Computed values

In2PAs (space group R3m), (11-20) surface, 8.6 Å film by PBEsol+D3(BJ) -> CBM depth below vacuum 4.14 eV
(311)-oriented face-centered cubic elemental silver surface, 12.5 Å film by BLYP -> work function Φ 3.86 eV; vs measured: Ag (Fm-3m): work function = 4.64 eV
(001)-oriented eta-AuSn₄ surface (space group Ccce, orthorhombic), 13.0 Å film by r2SCAN+rVV10 -> calculated E_gap 0.00 eV
(110)-oriented CoPtNi surface (space group I4mm, tetragonal), 9.3 Å film by DFT (PBEsol) -> work function Φ 5.20 eV